Simulation summary

r²SCAN+rVV10 shifted to the HSE06 gap run on C18H13BrN2O [No. 2] finished: n(0) = 1.86, electronic part of the relative permittivity (ε_el) = 3.48, index of refraction at 589 nm = 1.94, birefringence in the long-wavelength limit = 0.313, birefringence at 589 nm = 0.391, Abbe number (ν_d) = 14
r²SCAN shifted to the HSE06 gap + spin-orbit coupling run on K5Tl3O [Cmcm] finished: n(0) = 3.80, electronic part of the relative permittivity (ε_el) = 14.4, index of refraction at 589 nm = 2.74, birefringence in the long-wavelength limit = 0.975, birefringence at 589 nm = 0.192, absorption threshold for vertical transitions at α = 1 μm⁻¹ = 0.65 eV
r²SCAN shifted to the HSE06 gap run on BiAl2BO6 [No. 15] finished: n(0) = 1.91, electronic part of the relative permittivity (ε_el) = 3.66, index of refraction at 589 nm = 1.95, birefringence in the long-wavelength limit = 0.073, birefringence at 589 nm = 0.074, Abbe number (ν_d) = 32
r²SCAN shifted to the HSE06 gap + spin-orbit coupling run on Rb3AuPb4 [Pmmn] finished: n(0) = 3.63, electronic part of the relative permittivity (ε_el) = 13.2, index of refraction at 589 nm = 3.47, birefringence in the long-wavelength limit = 1.245, birefringence at 589 nm = 0.841, absorption threshold for vertical transitions at α = 1 μm⁻¹ = 0.81 eV
r²SCAN+U+rVV10 shifted to the HSE06 gap run on RbCuMoCl6 [No. 5] finished: n(0) = 1.84, electronic part of the relative permittivity (ε_el) = 3.39, index of refraction at 589 nm = 1.93, birefringence in the long-wavelength limit = 0.126, birefringence at 589 nm = 0.583, absorption threshold for vertical transitions at α = 1 μm⁻¹ = 1.73 eV
r²SCAN+rVV10 shifted to the HSE06 gap run on K3Sr2US6 [No. 12] finished: n(0) = 2.04, electronic part of the relative permittivity (ε_el) = 4.16, index of refraction at 589 nm = 2.12, birefringence in the long-wavelength limit = 0.059, birefringence at 589 nm = 0.073, Abbe number (ν_d) = 16
r²SCAN+U shifted to the HSE06 gap run on NiSiF6 [P-31c] finished: n(0) = 1.46, electronic part of the relative permittivity (ε_el) = 2.14, index of refraction at 589 nm = 1.47, birefringence in the long-wavelength limit = 0.004, birefringence at 589 nm = 0.005, Abbe number (ν_d) = 110
r²SCAN shifted to the HSE06 gap run on LiBaNpF8 [No. 82] finished: n(0) = 1.56, electronic part of the relative permittivity (ε_el) = 2.42, index of refraction at 589 nm = 1.58, birefringence in the long-wavelength limit = 0.052, birefringence at 589 nm = 0.058, Abbe number (ν_d) = 38
r²SCAN shifted to the HSE06 gap run on NaAlH4 (sodium alanate) [No. 88] finished: n(0) = 1.71, electronic part of the relative permittivity (ε_el) = 2.94, index of refraction at 589 nm = 1.75, birefringence in the long-wavelength limit = 0.015, birefringence at 589 nm = 0.017, Abbe number (ν_d) = 28
r²SCAN shifted to the HSE06 gap run on CsNa2CuO2 [Pnnm] finished: n(0) = 1.82, electronic part of the relative permittivity (ε_el) = 3.31, index of refraction at 589 nm = 1.88, birefringence in the long-wavelength limit = 0.028, birefringence at 589 nm = 0.029, Abbe number (ν_d) = 18
r²SCAN+rVV10 shifted to the HSE06 gap run on GdScCCl2 [No. 156] finished: n(0) = 2.63, electronic part of the relative permittivity (ε_el) = 6.90, index of refraction at 589 nm = 2.88, birefringence in the long-wavelength limit = 0.345, birefringence at 589 nm = 0.293, absorption threshold for vertical transitions at α = 1 μm⁻¹ = 1.56 eV
r²SCAN+U shifted to the HSE06 gap run on YCrO4 (yttrium chromate(V)) [No. 98] finished: n(0) = 2.15, electronic part of the relative permittivity (ε_el) = 4.62, index of refraction at 589 nm = 2.52, birefringence in the long-wavelength limit = 0.166, birefringence at 589 nm = 0.111, absorption threshold for vertical transitions at α = 1 μm⁻¹ = 2.30 eV
r²SCAN+U+rVV10 shifted to the HSE06 gap run on KVCl5 [No. 44] finished: n(0) = 1.76, electronic part of the relative permittivity (ε_el) = 3.09, index of refraction at 589 nm = 1.83, birefringence in the long-wavelength limit = 0.072, birefringence at 589 nm = 0.101, absorption threshold for vertical transitions at α = 1 μm⁻¹ = 2.77 eV
r²SCAN+U shifted to the HSE06 gap run on FeSc2VO6 [P1] finished: n(0) = 2.27, electronic part of the relative permittivity (ε_el) = 5.17, birefringence in the long-wavelength limit = 0.175, birefringence at 589 nm = 1.228, absorption threshold for vertical transitions at α = 1 μm⁻¹ = 1.86 eV, calculated absorption edge offset above E_g = 0.02 eV
r²SCAN shifted to the HSE06 gap run on Ca7SiN6 [Pbcn] finished: n(0) = 2.28, electronic part of the relative permittivity (ε_el) = 5.20, index of refraction at 589 nm = 2.41, birefringence in the long-wavelength limit = 0.019, birefringence at 589 nm = 0.029, Abbe number (ν_d) = 13
r²SCAN shifted to the HSE06 gap run on AgBiZrS4 [No. 74] finished: n(0) = 3.00, electronic part of the relative permittivity (ε_el) = 9.00, index of refraction at 589 nm = 3.62, birefringence in the long-wavelength limit = 0.106, birefringence at 589 nm = 0.146, absorption threshold for vertical transitions at α = 1 μm⁻¹ = 1.98 eV
r²SCAN+rVV10 shifted to the HSE06 gap run on C9H7CrNO3 [No. 2] finished: n(0) = 1.93, electronic part of the relative permittivity (ε_el) = 3.73, index of refraction at 589 nm = 2.01, birefringence in the long-wavelength limit = 0.137, birefringence at 589 nm = 0.174, Abbe number (ν_d) = 17
r²SCAN shifted to the HSE06 gap run on TlOs(PO4)2 [P-3] finished: n(0) = 1.99, electronic part of the relative permittivity (ε_el) = 3.97, index of refraction at 589 nm = 2.15, birefringence in the long-wavelength limit = 0.037, birefringence at 589 nm = 0.133, absorption threshold for vertical transitions at α = 1 μm⁻¹ = 2.33 eV
r²SCAN shifted to the HSE06 gap run on argyrodite Ag7PS6 finished: n(0) = 2.63, electronic part of the relative permittivity (ε_el) = 6.91, index of refraction at 589 nm = 2.93, absorption threshold for vertical transitions at α = 1 μm⁻¹ = 2.00 eV, calculated absorption edge offset above E_g = 0.03 eV, absorption threshold for vertical transitions at α = 10 μm⁻¹ = 3.01 eV
r²SCAN+rVV10 shifted to the HSE06 gap run on LiInI4 (lithium tetraiodoindate) [No. 14] finished: n(0) = 2.09, electronic part of the relative permittivity (ε_el) = 4.35, index of refraction at 589 nm = 2.19, birefringence in the long-wavelength limit = 0.084, birefringence at 589 nm = 0.102, Abbe number (ν_d) = 13
r²SCAN shifted to the HSE06 gap run on AlSnO(BO3) [No. 62] finished: n(0) = 1.99, electronic part of the relative permittivity (ε_el) = 3.96, index of refraction at 589 nm = 2.06, birefringence in the long-wavelength limit = 0.160, birefringence at 589 nm = 0.215, Abbe number (ν_d) = 19
r²SCAN+rVV10 shifted to the HSE06 gap run on C6H10Cl2CuN14 [No. 14] finished: n(0) = 1.74, electronic part of the relative permittivity (ε_el) = 3.04, index of refraction at 589 nm = 1.78, birefringence in the long-wavelength limit = 0.255, birefringence at 589 nm = 0.260, Abbe number (ν_d) = 23
r²SCAN shifted to the HSE06 gap + spin-orbit coupling run on CaThN2 [No. 141] finished: n(0) = 2.55, electronic part of the relative permittivity (ε_el) = 6.49, index of refraction at 589 nm = 2.80, birefringence in the long-wavelength limit = 0.010, birefringence at 589 nm = 0.029, absorption threshold for vertical transitions at α = 1 μm⁻¹ = 2.24 eV
r²SCAN shifted to the HSE06 gap run on Na3AlAs2 [No. 72] finished: n(0) = 2.63, electronic part of the relative permittivity (ε_el) = 6.93, index of refraction at 589 nm = 3.14, birefringence in the long-wavelength limit = 0.133, birefringence at 589 nm = 0.059, absorption threshold for vertical transitions at α = 1 μm⁻¹ = 1.92 eV
r²SCAN+U shifted to the HSE06 gap run on NiTa2Te2O10 [P-1] finished: n(0) = 2.17, electronic part of the relative permittivity (ε_el) = 4.69, index of refraction at 589 nm = 2.23, birefringence in the long-wavelength limit = 0.157, birefringence at 589 nm = 0.176, Abbe number (ν_d) = 27
r²SCAN+rVV10 shifted to the HSE06 gap run on CsAu3S2 [No. 164] finished: n(0) = 2.44, electronic part of the relative permittivity (ε_el) = 5.95, index of refraction at 589 nm = 2.64, birefringence in the long-wavelength limit = 0.226, birefringence at 589 nm = 0.329, absorption threshold for vertical transitions at α = 1 μm⁻¹ = 2.71 eV
r²SCAN+rVV10 shifted to the HSE06 gap run on C19H16BrP [No. 4] finished: n(0) = 1.92, electronic part of the relative permittivity (ε_el) = 3.68, index of refraction at 589 nm = 2.00, birefringence in the long-wavelength limit = 0.184, birefringence at 589 nm = 0.220, Abbe number (ν_d) = 13
r²SCAN shifted to the HSE06 gap run on NaScV2O7 [No. 5] finished: n(0) = 1.99, electronic part of the relative permittivity (ε_el) = 3.97, index of refraction at 589 nm = 2.05, birefringence in the long-wavelength limit = 0.091, birefringence at 589 nm = 0.096, Abbe number (ν_d) = 22
r²SCAN+rVV10 shifted to the HSE06 gap run on Cs6Po2O [No. 164] finished: n(0) = 2.13, electronic part of the relative permittivity (ε_el) = 4.55, index of refraction at 589 nm = 2.33, birefringence in the long-wavelength limit = 0.027, birefringence at 589 nm = 0.064, absorption threshold for vertical transitions at α = 1 μm⁻¹ = 2.43 eV
r²SCAN shifted to the HSE06 gap run on AgCuF3 [No. 14] finished: n(0) = 1.75, electronic part of the relative permittivity (ε_el) = 3.05, index of refraction at 589 nm = 1.80, birefringence in the long-wavelength limit = 0.073, birefringence at 589 nm = 0.098, Abbe number (ν_d) = 16
r²SCAN shifted to the HSE06 gap run on BaPb2HgF8 [No. 47] finished: n(0) = 1.73, electronic part of the relative permittivity (ε_el) = 2.98, index of refraction at 589 nm = 1.76, birefringence in the long-wavelength limit = 0.011, birefringence at 589 nm = 0.013, Abbe number (ν_d) = 35
r²SCAN shifted to the HSE06 gap run on TaNbO5 [No. 14] finished: n(0) = 1.94, electronic part of the relative permittivity (ε_el) = 3.78, index of refraction at 589 nm = 2.01, birefringence in the long-wavelength limit = 0.031, birefringence at 589 nm = 0.032, Abbe number (ν_d) = 21